* Sr2SiSe4 (P21/m): r2SCAN formation enthalpy -1.61 eV atom⁻¹
* SrIF (P4/nmm): HSE06 formation enthalpy -3.02 eV atom⁻¹
* copper chromium telluride (CuCrTe₂) (Fd-3m, no. 227): r2SCAN formation enthalpy -0.17 eV atom⁻¹
* PdAuSn₂ intermetallic (P-3m1, no. 164): r2SCAN formation enthalpy -0.33 eV atom⁻¹
* lithium gold arsenide (Li₄AuAs₂) (C2/m, no. 12): r2SCAN formation enthalpy -0.59 eV atom⁻¹
* lithium iron oxide (Li₇Fe₂O₉) (P1, no. 1): r2SCAN+U formation enthalpy -1.73 eV atom⁻¹
* palladium cadmium hydride (PdCdH) (P4/mmm, no. 123): r2SCAN formation enthalpy -0.17 eV atom⁻¹
* irarsite (IrAsS) (P2₁3, no. 198): r2SCAN+rVV10 formation enthalpy -0.71 eV atom⁻¹
* CsVC₂O₆ (R-3, no. 148): r2SCAN formation enthalpy -1.91 eV atom⁻¹
* chromium fluoride (CrF₂) (Immm, no. 71): r2SCAN+U formation enthalpy -2.63 eV atom⁻¹ [measured: CrF2 (P21/c): formation enthalpy = -181 kcal/mol (single crystal, 298 K)]
* rubidium lithium iron fluoride (Rb₂LiFeF₆) (P-3m1, no. 164): r2SCAN+U formation enthalpy -2.94 eV atom⁻¹
* nickel hydride (Ni₆H) (P-31m, no. 162): r2SCAN formation enthalpy 0.06 eV atom⁻¹
* Sr3NiH2O3 (Pmm2): r2SCAN formation enthalpy -1.87 eV atom⁻¹
* thallium iron fluoride (Tl₂FeF₅) (Cmc2₁, no. 36): PBE formation enthalpy -2.01 eV atom⁻¹
* Sr₂NaIO₆ (P2₁/c, no. 14): HSE06 formation enthalpy -1.81 eV atom⁻¹
* Mn₉K₆Te₄O₂₄ (P-1, no. 2): r2SCAN+U formation enthalpy -1.77 eV atom⁻¹
* RbCr3O6 (C2/m): r2SCAN formation enthalpy -2.24 eV atom⁻¹
* LiSn intermetallic (Pm-3m, no. 221): r2SCAN formation enthalpy -0.30 eV atom⁻¹ [measured: LiSn (ζ): formation enthalpy = -70.2 kJ/mol]
* CaCu3Rh4O12 (Im-3): r2SCAN formation enthalpy -1.13 eV atom⁻¹
* K4Pt3O8 (R-3m): r2SCAN formation enthalpy -0.99 eV atom⁻¹
* Mo₂ClF₅ (I4₁md, no. 109): r2SCAN+U formation enthalpy -2.51 eV atom⁻¹
* ilmenite-type VMnO₃ (P-1, no. 2): r2SCAN+U formation enthalpy -2.33 eV atom⁻¹
* RbGe₂Cl₅ (Ama2, no. 40): r2SCAN+rVV10 formation enthalpy -1.29 eV atom⁻¹
* lithium aluminum fluoride (LiAlF₄) (Cccm, no. 66): HSE06 formation enthalpy -3.53 eV atom⁻¹